Calculated properties

gas-phase reaction SiEtF3 → SiHF3 + C2H4 by transition-state theory on r2SCAN-D4//PBE0-D3(BJ) (remark: not checked against measurements) => log10 of the high-pressure rate constant in s⁻¹ (200 °C) -25.1, log10 of the high-pressure rate constant in s⁻¹ (300 °C) -18.4, log10 of the high-pressure rate constant in s⁻¹ (400 °C) -13.8
gas-phase reaction WHBr3 → WBr2 + HBr by transition-state theory on ωB97M-V//PBE0-D3(BJ) (remark: not checked against measurements; spin-contaminated; the products need a change of spin) => log10 of the high-pressure rate constant in s⁻¹ (200 °C) -18.6, log10 of the high-pressure rate constant in s⁻¹ (300 °C) -12.9, log10 of the high-pressure rate constant in s⁻¹ (400 °C) -8.8
the gas-phase reaction S(NEt2)2 → S(NHEt)(NEt2) + C2H4 by transition-state theory on ωB97M(2)//PBE0-D3(BJ) (remark: not checked against measurements) => log10 of the high-pressure rate constant in s⁻¹ (200 °C) -18.1, log10 of the high-pressure rate constant in s⁻¹ (300 °C) -12.6, log10 of the high-pressure rate constant in s⁻¹ (400 °C) -8.7
gas-phase reaction GeCl3(NHiPr) → GeHCl3 + HN=CMe2 by transition-state theory on PBE0-D3(BJ) (remark: not checked against measurements) => log10 of the high-pressure rate constant in s⁻¹ (200 °C) -15.4, log10 of the high-pressure rate constant in s⁻¹ (300 °C) -10.4, log10 of the high-pressure rate constant in s⁻¹ (400 °C) -6.9
the gas-phase reaction PH2(NEtMe) → PH3 + MeN=CHMe by transition-state theory on ωB97M(2)//PBE0-D3(BJ) (remark: not checked against measurements) => log10 of the high-pressure rate constant in s⁻¹ (200 °C) -24.6, log10 of the high-pressure rate constant in s⁻¹ (300 °C) -18.0, log10 of the high-pressure rate constant in s⁻¹ (400 °C) -13.3
gas-phase reaction BiH2(NMe2) → BiH + HNMe2 by transition-state theory on ωB97M(2)//PBE0-D3(BJ) (remark: not checked against measurements; the products need a change of spin) => log10 of the high-pressure rate constant in s⁻¹ (200 °C) -2.1, log10 of the high-pressure rate constant in s⁻¹ (300 °C) 0.6, log10 of the high-pressure rate constant in s⁻¹ (400 °C) 2.5
gas-phase reaction Al(vinyl)3 → AlH(vinyl)2 + C2H2 by transition-state theory on ωB97M-V//PBE0-D3(BJ) (remark: not checked against measurements) => log10 of the high-pressure rate constant in s⁻¹ (200 °C) -8.4, log10 of the high-pressure rate constant in s⁻¹ (300 °C) -4.4, log10 of the high-pressure rate constant in s⁻¹ (400 °C) -1.6
the gas-phase reaction GaH2(OH) → GaH + H2O by transition-state theory on PBE0-D3(BJ) (remark: not checked against measurements) => log10 of the high-pressure rate constant in s⁻¹ (200 °C) -12.0, log10 of the high-pressure rate constant in s⁻¹ (300 °C) -7.5, log10 of the high-pressure rate constant in s⁻¹ (400 °C) -4.3
gas-phase reaction Nb(NtBu)(NMe2)3 → Nb(NtBu)H(NMe2)2 + MeN=CH2 by transition-state theory on PBE0-D3(BJ) (remark: not checked against measurements; the saddle lies below the separated products) => log10 of the high-pressure rate constant in s⁻¹ (200 °C) -7.8, log10 of the high-pressure rate constant in s⁻¹ (300 °C) -4.1, log10 of the high-pressure rate constant in s⁻¹ (400 °C) -1.4
the gas-phase reaction SnMe3(nBu) → SnHMe3 + C4H8, C4H8: 1-butene by transition-state theory on PBE0-D3(BJ) (remark: not checked against measurements) => log10 of the high-pressure rate constant in s⁻¹ (200 °C) -20.8, log10 of the high-pressure rate constant in s⁻¹ (300 °C) -14.8, log10 of the high-pressure rate constant in s⁻¹ (400 °C) -10.5
the gas-phase reaction SeH(vinyl) → SeH2 + C2H2 by transition-state theory on CCSD(T)//PBE0-D3(BJ) (remark: not checked against measurements) => log10 of the high-pressure rate constant in s⁻¹ (200 °C) -22.1, log10 of the high-pressure rate constant in s⁻¹ (300 °C) -15.7, log10 of the high-pressure rate constant in s⁻¹ (400 °C) -11.1
the gas-phase reaction SeH(NiPr2) → Se + HNiPr2 by transition-state theory on ωB97M-V//PBE0-D3(BJ) (remark: not checked against measurements; the products need a change of spin) => log10 of the high-pressure rate constant in s⁻¹ (200 °C) -2.4, log10 of the high-pressure rate constant in s⁻¹ (300 °C) 0.3, log10 of the high-pressure rate constant in s⁻¹ (400 °C) 2.2
gas-phase reaction Si(nPr)Cl3 → SiHCl3 + propene by transition-state theory on ωB97M(2)//PBE0-D3(BJ) (remark: not checked against measurements) => log10 of the high-pressure rate constant in s⁻¹ (200 °C) -23.1, log10 of the high-pressure rate constant in s⁻¹ (300 °C) -16.7, log10 of the high-pressure rate constant in s⁻¹ (400 °C) -12.2
the gas-phase reaction SiMe3(OiPr) → SiHMe3 + Me2CO by transition-state theory on PBE0-D3(BJ) (remark: not checked against measurements) => log10 of the high-pressure rate constant in s⁻¹ (200 °C) -18.3, log10 of the high-pressure rate constant in s⁻¹ (300 °C) -12.8, log10 of the high-pressure rate constant in s⁻¹ (400 °C) -8.9
the gas-phase reaction La(NMe2)3 → LaH(NMe2)2 + MeN=CH2 by transition-state theory on r2SCAN-D4//PBE0-D3(BJ) (remark: not checked against measurements; the saddle lies below the separated products) => log10 of the high-pressure rate constant in s⁻¹ (200 °C) -2.0, log10 of the high-pressure rate constant in s⁻¹ (300 °C) 1.7, log10 of the high-pressure rate constant in s⁻¹ (400 °C) 4.4
the gas-phase reaction PH2(OSiMe3) → PH + SiMe3(OH) by transition-state theory on ωB97M-V//PBE0-D3(BJ) (remark: not checked against measurements; the products need a change of spin) => log10 of the high-pressure rate constant in s⁻¹ (200 °C) -16.7, log10 of the high-pressure rate constant in s⁻¹ (300 °C) -11.4, log10 of the high-pressure rate constant in s⁻¹ (400 °C) -7.7